DFT (PBE) predicts that Ba2CaHfZr2O9 in Amm2 has a mean bond length at the Zr site for 6-fold coordination of 2.110 angstrom.
DFT (PBEsol) gives ZrTiO4 in P2/c a mean bond length at the Zr site for 6-fold coordination of 2.071 angstrom.
DFT (PBEsol) predicts that Hf4ZrTiN6 (hafnium zirconium titanium nitride) in C2/m has a mean bond length at the Zr site for 6-fold coordination of 2.273 angstrom and a mean bond length at the Ti site for 6-fold coordination of 2.210 angstrom.
DFT (PBEsol) gives Li4ZrTiO6 in C2 a mean bond length at the Zr site for 6-fold coordination of 2.085 angstrom and a mean bond length at the Ti site for 6-fold coordination of 1.974 angstrom.
DFT (PBEsol) gives Ge2O8SnZr in C222 a mean bond length at the Zr site for 6-fold coordination of 2.062 angstrom.
DFT (PBEsol) predicts that Ca4Hf3ZrS12 (calcium hafnium zirconium sulfide) in Pm has a mean bond length at the Zr site for 6-fold coordination of 2.546 angstrom and a mean bond length at the Hf site for 6-fold coordination of 2.529 angstrom.